DFT results

When Ga2Si2O7 (C2/c) is calculated with a learned potential, Reuss's bound at 300 K, on a structure that the potential relaxed and DFT didn't, the MLFF Reuss bound on the bulk modulus at T = 300 K is 119.5 GPa. In experiments on Al2SiO5 (Pnnm), the bulk modulus is 162 GPa (andalusite, 300 K). We ran a learned potential, Reuss's bound at 300 K, on a structure that the potential relaxed and DFT didn't on Al2SiO5 (Pnnm) and found that its MLFF Reuss bound on the bulk modulus at T = 300 K is 154.3 GPa. When ZnIn5O8 (F-43m) is calculated with a learned potential, Reuss's bound at 300 K, on a structure that the potential relaxed and DFT didn't, the MLFF Reuss bound on the bulk modulus at T = 300 K is 152.4 GPa. We ran a learned potential, Reuss's bound at 300 K, on a structure that the potential relaxed and DFT didn't on ScTi4S8 (R-3m) and found that its MLFF Reuss bound on the bulk modulus at T = 300 K is 65.5 GPa.